Simulation summary

interstitial H in amorphous SnO2, 156-atom sample no. 3 by r2SCAN + transition-state theory (remark: a learned potential made the glass; not checked against measurements) -> ratio of proton to deuteron diffusivity at 100 °C 1.9, ratio of proton to deuteron diffusivity at 200 °C 1.6, ratio of proton to deuteron diffusivity at 300 °C 1.5, ratio of proton to deuteron diffusivity at 400 °C 1.5
interstitial H in non-crystalline In-Si oxide of metal ratio In:Si = 5:1, 155-atom cell, configuration 3 by r2SCAN + transition-state theory (remark: a learned potential made the glass; not checked against measurements) -> ratio of proton to deuteron diffusivity at 100 °C 2.8, ratio of proton to deuteron diffusivity at 200 °C 2.0, ratio of proton to deuteron diffusivity at 300 °C 1.8, ratio of proton to deuteron diffusivity at 400 °C 1.7
interstitial H in amorphous Ga-Zn oxide (Ga:Zn = 5:1), 174-atom sample no. 6 by r2SCAN + transition-state theory (remark: a learned potential made the glass; not checked against measurements) -> ratio of proton to deuteron diffusivity at 100 °C 2.3, ratio of proton to deuteron diffusivity at 200 °C 1.8, ratio of proton to deuteron diffusivity at 300 °C 1.6, ratio of proton to deuteron diffusivity at 400 °C 1.5
interstitial H in a-InGaZnO4 at a reduced density of 5.53 g/cm³, 168-atom cell, configuration 1 by r2SCAN + transition-state theory (remark: a learned potential made the glass; not checked against measurements) -> ratio of proton to deuteron diffusivity at 100 °C 1.9, ratio of proton to deuteron diffusivity at 200 °C 1.5, ratio of proton to deuteron diffusivity at 300 °C 1.4, ratio of proton to deuteron diffusivity at 400 °C 1.3
H_i defect in amorphous In-Ga-Zn oxide, cation ratio In:Ga:Zn = 1:2:1, 171-atom cell, configuration 3 by r2SCAN + transition-state theory (remark: a learned potential made the glass; not checked against measurements) -> ratio of proton to deuteron diffusivity at 100 °C 2.5, ratio of proton to deuteron diffusivity at 200 °C 2.1, ratio of proton to deuteron diffusivity at 300 °C 1.8, ratio of proton to deuteron diffusivity at 400 °C 1.7